Calculated properties

[vdW-DF3-opt2] Sc2Pt4ZnSi3 (space group P-4m2): electronic DOS in a window of about ±0.4 eV centered on the Fermi energy = 0.572 states/eV per atom
[SG4] tetragonal intermetallic TaPt9Ga2 (space group P4/mmm), Cd dopant on a Ga site (Cd_Ga), 1 in 8 (remark: doubtful: it includes the strain energy of another functional's geometry): substitutional energy = 1.00 eV